CuWNO₆ (space group No. 14) by r²SCAN+rVV10 → E_form -1.26 eV per atom
rock-salt LaN (space group No. 225) by DFT (r2SCAN) → ρ_calc 6.80 g/cm³, cohesion energy 5.88 eV per atom [observed: density = 6.9 g/cm³ (cubic, theoretical), cohesive energy = 6.26 eV per atom]
RbTc₄O₈ (space group No. 87) by DFT (r2SCAN) → ρ_calc 6.18 g/cm³, energy relative to competing phases 3 meV per atom, cohesion energy 5.39 eV per atom, DOS at EF 0.18 per eV per atom
CoSnF₇ (space group No. 4) by r²SCAN+U+rVV10 → ρ_calc 4.86 g/cm³, energy relative to competing phases 37 meV per atom
Mg₃BiAs₂P (space group No. 186) by r²SCAN+rVV10 → energy relative to competing phases 80 meV per atom, cohesion energy 3.03 eV per atom
VOF (space group No. 31), couplings: orders-hse06, transition: Curie, tesla: 5 by classical Monte Carlo in a field (on HSE06's couplings and r²SCAN+U's moments) → peak isothermal entropy change in a 5 T field 8.2 J/(kg K), peak isothermal entropy change per unit volume in a 5 T field 36 mJ/(cm³ K)
ScWCu2C (space group P4/nmm) by DFT (r2SCAN) → ρ_calc 9.52 g/cm³, energy relative to competing phases 116 meV per atom, cohesion energy 5.67 eV per atom, DOS at EF 0.33 per eV per atom
BaCaB4C4 (space group P2/c), (100) surface by DFT (r2SCAN) → specific surface energy 0.65 J m⁻²
PdAgGa₂ (space group No. 12) by DFT (r2SCAN) → ρ_calc 8.76 g/cm³, energy relative to competing phases 32 meV per atom, cohesion energy 3.47 eV per atom, DOS at EF 0.31 per eV per atom
W₂MoN₃ (space group No. 189) by DFT (r2SCAN) → ρ_calc 13.78 g/cm³, cohesion energy 6.24 eV per atom, DOS at EF 0.508 per eV per atom
(112̄0)-oriented Co₈AlSi₄ surface (space group No. 166) by DFT (r2SCAN) → WF 4.79 eV
SnWO₅ (space group No. 4) by r²SCAN+rVV10 → V/N 11.9 Å³/atom
Cu₄Mn₃FeIn₈O₂₀ (space group No. 25) by r²SCAN+U → V/N 12.7 Å³/atom
Ga(CO₃)F (space group No. 33) by r²SCAN+rVV10 → ρ_calc 3.36 g/cm³, energy relative to competing phases 16 meV per atom, cohesion energy 5.29 eV per atom
FeSnAs (space group No. 69) by r²SCAN+rVV10 → max. atomic moment 2.61 μ_B, magnetisation μ0M 0.00 T, Fermi-level spin polarization magnitude 0.00 %, lowest energy among non-FM spin configurations, referenced to FM -25 meV per magnetic atom
(101)-oriented TlMgGaF₆ surface (space group No. 74) by DFT (r2SCAN) (remark: may be polar) → specific surface energy 0.64 J m⁻²